DFT results

Q: What does RPBE//rev-vdW-DF2 give for the conversion of adsorbed N2H4 and adsorbed fluorine into adsorbed NH2NH and adsorbed HF on Ir(211) (remark: not checked against measurements)?
A: The surface reaction energy ΔE, each adsorbate in its own cell is 0.34 eV.

Q: What does r2SCAN+rVV10//rev-vdW-DF2 give for the elementary step CH3CH2CH2C* + * → CH2CH2CH2C* + H* on Ru(0001) (remark: not checked against measurements)?
A: The surface reaction energy ΔE, each adsorbate in its own cell is -0.43 eV.

Q: What does rev-vdW-DF2//r2SCAN+rVV10 give for the etch step *MoCl + *Cl → MoCl2(g) (the Mo is an adatom, and takes Cl from the terrace) on Cl-covered Mo(110) (0.9 Cl atoms per nm² on the terrace) (in-plane supercell area: 1.12 nm2) (remark: not checked against measurements; the initial surface has a lower form; the open-shell product is less sure)?
A: The reaction energy to the separated products is 5.86 eV.

Task: estimate the rev-vdW-DF2//r2SCAN+rVV10 result for the reaction HfCl4 → HfCl3* + Cl* (dissociative adsorption) on uncovered β-Si3N4(0001) (1.50 nm² simulation cell) (remark: not checked against measurements; other bonds change too).
Answer: energy of the product relative to the separated reactants -5.31 eV

Task: estimate the rev-vdW-DF2 result for the reaction AlHI2* → AlHI* + I* on Al-terminated Al3Ta(110) (remark: this method puts whole depositions too far uphill).
Answer: surface reaction energy ΔE, each adsorbate in its own cell 0.51 eV

Task: estimate the optB88-vdW//rev-vdW-DF2 result for the reaction Cu(dmap)* + H* → Cu* + Hdmap* on Cu(111) (Hdmap: 1-dimethylamino-2-propanol, dmap: 1-dimethylamino-2-propoxide) (remark: this method puts whole depositions too far uphill).
Answer: surface reaction energy ΔE, each adsorbate in its own cell 0.53 eV

Task: estimate the r2SCAN+rVV10 result for the etch step (*O)3Si(CH3) + HF(g) → (*O)2SiF(CH3) + *OH (HF breaking the Si-O back bond) on amorphous SiO2 with 4.1 Si-CH3 per nm² (at the Si that starts bonded to O at 1.61, O at 1.64, O at 1.66 and C at 1.84 Å, whose 1.66 Å bond breaks, 1.45 nm² cell) (remark: not checked against measurements; may include the release of crowding strain; one patch of a glass that a learned potential made; one site of one small amorphous model).
Answer: E(product) − E(separated reactants) -1.68 eV

Q: What does optB88-vdW//rev-vdW-DF2 give for the conversion of adsorbed CH3C(O)CHCHCHC and adsorbed oxygen into adsorbed CH2C(O)CHCHCHC and adsorbed OH on Rh(211) (remark: not checked against measurements)?
A: The surface reaction energy ΔE, each adsorbate in its own cell is 0.01 eV.

Task: estimate the r2SCAN+rVV10 result for the reaction Si-H* + SiH3(NSi2H6) → Si-NSi2H6* + SiH4 on Si(100)-(2×1) with H-Si-Si-H surface dimers (one H per dimer atom) (1.18 nm² periodic slab model) (remark: not checked against measurements).
Answer: E(adsorbed products) − E(separated reactants) -0.28 eV, reaction energy to the fully separated products, referenced to the separated reactants -0.13 eV and desorption energy of the gaseous by-product 0.15 eV

Task: estimate the rev-vdW-DF2 result for the reaction Mo(CH3C(CH2)(CH3)N)((CH3)3CN)* → Mo((CH3)3CN)* + CH3C(CH2)(CH3)N* on Si-terminated Mo3Si(110) (remark: this method puts whole depositions too far uphill).
Answer: surface reaction energy ΔE, each adsorbate in its own cell 0.03 eV

Q: What does r2SCAN+rVV10 give for the reaction AsH2* + H* → AsH* + H2(g) (elimination from an adsorbed fragment; the group's H leaves with the other site's H) at the two atoms of one dimer (Ge-AsH2 and Ge-H) on otherwise hydrogen-terminated Si(001) 2x1 surface (2.36 nm² simulation cell) (remark: not checked against measurements)?
A: The reaction energy to the separated products at the best site found is 0.85 eV.

Q: What does rev-vdW-DF2 on r2SCAN+rVV10 geometries give for the reaction Si-O + HCl → Si-Cl + H-O of one molecule with one Si-O bond in organosilicate glass (SiCOH) with one methyl group to three Si (modelled as Si30C10O55H30) (lowest found in a search over such bonds) (remark: the same calculation in r2SCAN+rVV10 missed its lab check on reaction energies; the glass is a bond-switching model)?
A: The net reaction energy E_rxn (reference: molecule in vacuum and empty glass matrix, negative values favorable) is -0.35 eV.

Task: estimate the rev-vdW-DF2 result for the reaction Ta(NH)Br3* → Ta(NH)Br2* + Br* on N-terminated ε-TaN(10-11) (remark: this method puts whole depositions too far uphill).
Answer: surface reaction energy ΔE, each adsorbate in its own cell -1.05 eV

Q: What does r2SCAN+rVV10 give for the etch step *WCl5 + *Cl → WCl6(g) (the W is an adatom, and takes Cl from the terrace) on Cl-covered W(110) (3.5 Cl atoms per nm² on the terrace) (in-plane supercell area: 1.13 nm2) (remark: not checked against measurements)?
A: The reaction energy to the separated products is 7.72 eV.

Task: estimate the rev-vdW-DF2 result for scission of surface-bound CHNH2 into surface-bound NH2 and CH on the Al termination of θ-CuAl2(001) (remark: not checked against measurements).
Answer: surface reaction energy ΔE, each adsorbate in its own cell -0.83 eV

Q: What does RPBE//r2SCAN+rVV10 give for the reaction 2 As (top layer) → As2(g) + a dimer vacancy (desorption of a group V dimer) at the two atoms of one dimer (bare As and bare As) on clean Si(001)-2×1, strained by +3.0% in its plane (2.51 nm² cell) (remark: not checked against measurements)?
A: The reaction energy to the separated products is 4.18 eV.